First-principles data

Task: estimate the r2SCAN+rVV10 result for ordered Mg0.5Zn0.5Te(100) [I-42d].
Answer: surface energy γ 0.55 J/m^2

Task: estimate the GGA-PBEsol result for ZrSi2-type TiGe2(021).
Answer: surface energy γ 1.21 J/m^2

Task: estimate the r2SCAN+rVV10 result for Al7As5S3(010) [Pmc21].
Answer: surface energy γ 0.73 J/m^2

Q: What does r²SCAN give for CoOs3Si6(111) [P-4c2]?
A: The surface energy γ is 1.80 J/m^2.

Task: estimate the r2SCAN+rVV10 result for CdBe3Se4(001) [P21].
Answer: surface energy γ 0.57 J/m^2

Q: What does r²SCAN give for gamma-Ca2SiO4(100) [Pnma]?
A: The surface energy γ is 1.08 J/m^2.

Q: What does r²SCAN give for CaAu8Al4(100) [I4/mmm]?
A: The surface energy γ is 0.86 J/m^2.

Q: What does r2SCAN+rVV10 give for GdCuHg16Be2Se20(111) [P-4] (remark: perhaps lowered by a distortion)?
A: The surface energy γ is 0.45 J/m^2.